We ran TASK on r2SCAN geometries on 4H-SiC (P63mc) with Zn on 6.25% of the Si sites (3.0×10²¹ cm⁻³) (periodic array of neutral dopants, site beside 4 C (hexagonal), at the undoped r2SCAN lattice, site symmetry 3m, no spin-orbit coupling) (remark: not checked against measurements; another form is close in energy, and other methods may prefer it; its carriers are neither clearly free nor bound) and found that its shift on doping of the fourth-lowest level into which the conduction band edge splits (minority spin) is 0.774 eV and its spectral weight of the fourth-lowest level into which the conduction band edge splits (minority spin) is 8 %.